DFT results

Sc3CoCu2 (space group P4/mmm) by DFT (PBEsol) -> E_f -0.3 eV per atom
AuZnInSe3 (space group Cm) by DFT (PBEsol) -> mean bond length between the Au site and its 4 nearest neighbours 2.574 angstrom